dititanium carbide (space group P-62m, No. 189) / WC / calculated bandgap energy: 0.00 eV
RuRh4Pt4 (space group I4/mmm), (100) surface, 4.1 Å film / r²SCAN / calculated bandgap energy: 0.00 eV
Cs2MnCl6 (space group Fm-3m), (110) surface, 3.6 Å film / GGA-PBEsol / calculated bandgap energy: 1.77 eV
Ru2CoAl3 (space group P4/nmm), (100) surface, 10.4 Å film / HISS / calculated bandgap energy: 0.00 eV
(100)-oriented PdSrP surface (space group I4_1md, No. 109), thickness t = 6.3 Å / HSE06 / calculated bandgap energy: 0.00 eV
ZnTeMoO6 (space group P21212), sheet, 2 layers / rVV10 / calculated bandgap energy: 2.93 eV
(100)-oriented HgK2GeSe4 surface (space group I-42m, No. 121), thickness t = 4.0 Å / HISS / calculated bandgap energy: 3.10 eV
Mo2WNb3, film, in (001) orientation,, slab thickness ca. 14 Å, Miller indices {110} in the underlying cubic lattice, Ta substitution at the outermost Mo positions / HSE06 / calculated bandgap energy: 0.00 eV
Hf3ScTe8 (space group C2/m, No. 12) / r2SCAN-L / calculated bandgap energy: 0.00 eV
InTi3N (space group C2/m, No. 12) / HSE06 / calculated bandgap energy: 0.00 eV
ordered TaSe0.25S2.75 (space group Pm, No. 6) / N12-SX / calculated bandgap energy: 0.44 eV
MgLaCuZn (space group F-43m), (110) surface, 4.9 Å film / MS-PBEl / calculated bandgap energy: 0.00 eV
(010)-oriented AlNi2P surface (space group P2_1/c, No. 14), thickness t = 8.2 Å / LDA / calculated bandgap energy: 0.00 eV
BaLiP (space group P6_3/mmc, No. 194) / HSEsol / calculated bandgap energy: 1.60 eV
NiFeZr2Hf2As2 (space group Pm, No. 6) / GGA-PBEsol / calculated bandgap energy: 0.00 eV
ZrTiN2 (space group P-3m1), (10-10) surface, 9.0 Å film / r²SCAN / calculated bandgap energy: 0.00 eV
(110)-oriented TiHf2Mg2 surface (space group I4/mmm, No. 139), thickness t = 4.2 Å / r2SCAN+SOC / calculated bandgap energy: 0.00 eV
CdCsAs (space group P4/nmm, No. 129) / HISS / calculated bandgap energy: 1.05 eV
TaMoAs2 (space group P-3m1), (10-10) surface, 11.5 Å film / r2SCAN+SOC / calculated bandgap energy: 0.00 eV
FeCo4 (space group I4/m), (110) surface, 4.4 Å film / HSE06 / calculated bandgap energy: 0.00 eV
VNi2Ge (space group P21/m), (010) surface, 7.6 Å film / HSE06 / calculated bandgap energy: 0.00 eV
K3Cl2I (space group P-3m1), (11-20) surface, 4.6 Å film / HLE16 / calculated bandgap energy: 4.93 eV
(010)-oriented ZnZr2Si surface (space group Amm2, No. 38), thickness t = 3.8 Å / LDA / calculated bandgap energy: 0.00 eV
(0001)-oriented Pd6La2P surface (space group R-3m, No. 166), thickness t = 17.0 Å / HISS / calculated bandgap energy: 0.00 eV